Calculations on Bi₃La₄Mg₄O₂Sb in Amm2, No. 38 with MACE-MPA-0 (machine-learned potential) yield a bulk modulus B0 of 55 GPa.
With PBEsol, we obtain for the (110) face of Al₅CoTaTi₃ in P4mm, No. 99 (4.0 Å thick film) (remark: doubtful) a magnetization M of 0.2 Bohr magnetons per atom.
Calculations on the (11-20) face of Cd₃S₂Se₃Zn₂ in R3m, No. 160 (8.2 Å thick film) with r2SCAN yield an ionization potential of 6.1 eV.
With r2SCAN, we obtain for Al₃Ba₂Pt₂ in C2/m, No. 12 a mean atomic volume of 24 Å^3/atom.